Simulation summary

YScC3N6 (Cm) (1 + 1 superlattice) was studied in optB88-vdW (remark: doubtful: it includes the strain energy of another functional's geometry), where its formation energy equals -0.90 eV per atom. Within PET-OMat-S (machine-learned potential), tetragonal Bi2Zn2Ba (I4/mmm, No. 139) is found to have a formation energy of -0.37 eV per atom.